DFT results

crystal  space group  method  remark  highest phonon wavenumber at q = 0 (without LO–TO splitting) [cm^-1]
barium zirconium sulfide (Ba3Zr2S7)  #136  r²SCAN+rVV10  without LO-TO splitting  442
zinc palladium oxide (ZnPdO3)  #148  r²SCAN  without LO-TO splitting  642